Computed values

Crystal, Symmetry, Method, Remark, Formation energy [eV atom⁻¹]
CaBa3S4, P4/mmm, PBEsol, -, -2.11
Sn3PbSe4, Cmmm, HSE06, -, -0.44
Sc2GaAl3P6, P31m, r²SCAN-L, -, -0.76
TiW2NbC2, Pm, TM, doubtful: it includes the strain energy of another functional's geometry, -0.45
CdLaYAl, F-43m, HSE06, -, -0.43
AuCuZr8Hf2, I4/mmm, r²SCAN+SOC, -, -0.11
zircon-type VLuO4, -, HSE06, -, -3.11
BAlIn2N3P, Amm2, AM05, -, -0.34